We ran LAK on r²SCAN geometries on the nearest metal to an H on metal at an O vacancy holding one H (charge +1) in a-InGaZnO4 (cooling rate 3 K/ps) (remark: such values missed their lab check, which had only other elements; a learned potential made the glass; some sites include a lasting rearrangement of the glass) and found that its mean absolute ¹¹⁵In NQCC (C_Q) for 5 sites occupied by In is 223 MHz, its minimum magnitude of the ¹¹⁵In quadrupolar coupling constant C_Q over 5 In sites is 166 MHz, its ¹¹⁵In C_Q magnitude (max. of 5 In sites) is 341 MHz and its 1σ dispersion in the magnitude of C_Q (e²qQ/h) for ¹¹⁵In over 5 indium sites is 70 MHz.
When a metal with a share of the trapped electrons at an O vacancy holding one H (charge -1; with two electrons trapped on metals) in amorphous 1:2:1 indium-gallium-zinc oxide is calculated with DFT (r2SCAN) (remark: such values missed their lab check, which had only other elements; a learned potential made the glass; some sites may ionize in a larger cell; some sites aren't minima in HSE06; some sites include a lasting rearrangement of the glass; most sites are probably less stable than at charge +1), the mean absolute ¹¹⁵In NQCC (C_Q) for 11 sites occupied by In is 309 MHz, the minimum magnitude of the ¹¹⁵In quadrupolar coupling constant C_Q over 11 In sites is 108 MHz, the ¹¹⁵In C_Q magnitude (max. of 11 In sites) is 386 MHz and the 1σ dispersion in the magnitude of C_Q (e²qQ/h) for ¹¹⁵In over 11 indium sites is 81 MHz.